Computed values

* GaAl₃Fe₂ in C2, (001) biaxial strain, ε = +1%: CHGNet 0.3.0 (machine-learned potential) (remark: without LO-TO splitting) highest Γ-point phonon frequency 392 cm^-1
* Zn₃HgS₄ in R3m: r2SCAN cell parameter a 3.884 Å, c-axis lattice parameter 38.63 Å, density ρ 5.182 g/cm^3, average nearest-neighbour interatomic distance 2.352 Å